DFT results

CaPb2SnTe4 (P2/m) (+2.4% uniaxial strain along [001], other dimensions held) was studied in DFT-HSE06, where its theoretical band gap equals 0.91 eV.